Simulation summary

formula; space group; case; method; remark; result
ordered BaSn0.5Ge0.5F6; R-3; spin polarization neglected; DFT (r2SCAN); -; cell volume per atom 14.2 A^3/atom
Ca6Tl5; Immm; -; r2SCAN+rVV10; -; "crystallographic density D_x 6.31 g/cc; E_compound − E_competing phases 36 meV/atom; E_coh per atom 2.76 eV per atom; density of states at the Fermi energy 0.50 per eV per atom"
VW; Cmmm; (111) surface plane; BEEF-vdW, on RPBE's structures; -; "ΔE_ads of O* (DFT, BEEF-vdW) -2.19 eV; ΔE_ads of N* (DFT, BEEF-vdW) -1.91 eV; BEEF-vdW adsorption energy of N relative to that of O 0.28 eV"
Th5Rh2; C2/c; (111) surface; DFT (r2SCAN); -; E_surf 1.28 J/m^2
Nd2Ni2Ag; Cmmm; -; DFT (r2SCAN); -; cell volume per atom 20.9 A^3/atom
Hf2Ni7; C2/m; (001) surface plane, spin polarization neglected; DFT (r2SCAN); -; WF 4.94 eV
Ti3SnO8; Immm; neutral O vacancy; DFT (r2SCAN); -; net moment change per monovacancy (ΔM_vac) 0.00 μB
Li3Ni4SbO8; C2/m; (11-1) surface plane; r2SCAN+U; may be polar; E_surf 1.12 J/m^2
monoclinic disilver carbonate; -; -; r2SCAN+rVV10; -; "G 19 GPa; modulus of elasticity in tension 52 GPa"
Ca2BiVO6; Cmc21; -; hybrid DFT (HSE06); -; "clamped-ion dielectric permittivity ε(∞) 3.58; lowest zone-center optical phonon frequency 73 cm^-1; highest phonon frequency at Γ with the non-analytical term correction 896 cm^-1"
Te2Se; P3m1; -; r2SCAN+D4; -; formation enthalpy 0.04 eV per atom
orthorhombic perovskite bismuth indate; Pna2_1; start: r²SCAN; GW (G₀W₀@r2SCAN); -; theoretical band gap 4.51 eV
V3B2; P4/mbm; -; DFT (r2SCAN); -; "G 215 GPa; modulus of elasticity in tension 509 GPa"
La4Se2I3; P-3m1; -; r2SCAN+rVV10; -; "crystallographic density D_x 6.00 g/cc; E_compound − E_competing phases 23 meV/atom; E_coh per atom 4.81 eV per atom; density of states at the Fermi energy 0.61 per eV per atom"
Dy2Pt9Ge3; C2/c; -; DFT (r2SCAN); -; incompressibility 186 GPa
Ca15Bi32GeO64; C2/m; -; r2SCAN+rVV10; -; formation enthalpy -1.85 eV per atom
monoclinic potassium hexabromostannate(IV); -; (10-2) surface plane; r2SCAN+rVV10; -; "CO adsorption energy E_ads from the exchange-correlation functional used in this trial -0.25 eV; internal bond length r of CO(ads) 1.124 angstrom"
LiCa2CuN2; P4_2/mnm; -; DFT (r2SCAN); -; cell volume per atom 15.2 A^3/atom
ordered Bi2Te1.5Se1.5; R3m; Al_i; a hydrogen-like model (on r2SCAN+rVV10's band mass); a hydrogen-like estimate; "E_C − E_D 0.00 eV; depth of the defect's deepest level from the nearer band edge 0.01 eV"
Ce2NiRh3; R-3m; -; DFT (r2SCAN); -; net magnetization 0.24 μB/atom
1H-CaAlSi; P-6m2; -; DFT (r2SCAN); -; "G 43 GPa; modulus of elasticity in tension 105 GPa"
ZrNF; Pmmn; -; DFT (r2SCAN); -; electronic part of the relative permittivity at the r²SCAN level 5.56
La2Pt3ZnSi4; P-4m2; -; DFT (r2SCAN); -; net magnetization 0.00 μB/atom
Cu2InAlTe4; I-4; -; hybrid DFT (HSE06); -; cell volume per atom 29.1 A^3/atom